DFT results

hexagonal Sc3P2Te (P63/mmc, #194), (10-11) surface
functional: DFT (r2SCAN)
surface energy σ: 1.08 J/m^2

half-Heusler MnNiSb (F-43m, #216), (110) surface
functional: DFT (r2SCAN)
surface energy σ: 1.31 J/m^2

trigonal Lu3Sb2Se (P-3m1, #164), (10-12) surface
functional: DFT (r2SCAN)
surface energy σ: 0.58 J/m^2

orthorhombic HfTiIr (Imma, #74), (112) surface
functional: DFT (r2SCAN)
surface energy σ: 2.46 J/m^2

La2Al7 (C2/m), (31-1) surface
functional: DFT (r2SCAN)
surface energy σ: 1.00 J/m^2

orthorhombic Ba2In2Se5 (Pbca, #61), (111) surface
functional: r²SCAN+rVV10
surface energy σ: 0.57 J/m^2

monoclinic AgHg2InSe4 (Cm, #8), (010) surface
functional: r²SCAN+rVV10
surface energy σ: 0.34 J/m^2

cubic TaMn3 (Fm-3m, #225), (111) surface
functional: DFT (r2SCAN)
surface energy σ: 2.21 J/m^2

kesterite Ag2ZnSiS4, (110) surface
functional: DFT (r2SCAN)
surface energy σ: 0.58 J/m^2

orthorhombic SrZnSnSe4 (Fdd2, #43), (121) surface
functional: r²SCAN+rVV10
surface energy σ: 0.55 J/m^2

trigonal VFe3Al2 (P-3m1, #164), (11-22) surface
functional: DFT (r2SCAN)
surface energy σ: 2.45 J/m^2

Nb2Si (I4/mcm), (101) surface
functional: DFT (r2SCAN)
surface energy σ: 2.50 J/m^2

cubic LiNi2Si (Fm-3m, #225), (110) surface, NSP calculation
functional: DFT (r2SCAN)
surface energy σ: 1.41 J/m^2

monoclinic CuAlTeS (Cc, #9), (010) surface
functional: r²SCAN+rVV10
surface energy σ: 0.55 J/m^2

SrYCuTe3 (Cmcm), (001) surface
functional: r²SCAN+rVV10
surface energy σ: 0.58 J/m^2

orthorhombic KGaSb4 (Pnma, #62), (103) surface
functional: r²SCAN+rVV10
surface energy σ: 0.58 J/m^2

YAl2Ge2 (P-3m1), (10-12) surface
functional: DFT (r2SCAN)
surface energy σ: 0.72 J/m^2

tetragonal Ti4Cd3 (I4/mmm, #139), (001) surface
functional: DFT (PBEsol)
surface energy σ: 1.49 J/m^2

MgZn3O4 (Cm), (31-3) surface
functional: r²SCAN+rVV10
surface energy σ: 1.43 J/m^2

monoclinic ordered Hf0.75Zr0.25O2 (P2, #3), (010) surface
functional: DFT (r2SCAN)
surface energy σ: 1.45 J/m^2

tetragonal ordered FeGa0.25Al0.75 (I4/mmm, #139), (110) surface
functional: DFT (r2SCAN)
surface energy σ: 1.62 J/m^2

hexagonal ThNbSi3 (P63/mmc, #194), (10-11) surface
functional: DFT (r2SCAN)
surface energy σ: 1.68 J/m^2

orthorhombic HgZn2Te3 (Imm2, #44), (100) surface
functional: DFT (r2SCAN)
surface energy σ: 0.25 J/m^2

tetragonal Fe7Ge (I4/mmm, #139), (001) surface
functional: DFT (r2SCAN)
surface energy σ: 1.95 J/m^2

Mg3Ag2Ga9 (Immm), (011) surface
functional: DFT (r2SCAN)
surface energy σ: 0.65 J/m^2

orthorhombic Sc3GaS (Pnma, #62), (102) surface
functional: DFT (r2SCAN)
surface energy σ: 1.20 J/m^2

monoclinic ordered ZnTe0.5S0.5 (Cm, #8), (40-1) surface
functional: DFT (r2SCAN)
remark: may be polar
surface energy σ: 0.45 J/m^2

orthorhombic V3N2 (Pmn21, #31), (001) surface
functional: DFT (PBEsol)
surface energy σ: 2.84 J/m^2

monoclinic PtAu2Sn4 (C2/m, #12), (10-1) surface
functional: r²SCAN+rVV10
surface energy σ: 1.00 J/m^2

cubic Y12Ni6Pb (Im-3, #204), (310) surface
functional: DFT (r2SCAN)
surface energy σ: 1.21 J/m^2

tetragonal Ta5Re3 (P4/mmm, #123), (001) surface
functional: DFT (r2SCAN)
surface energy σ: 3.61 J/m^2

monoclinic RhPt3Bi8 (P2/m, #10), (001) surface
functional: r²SCAN+rVV10
surface energy σ: 0.94 J/m^2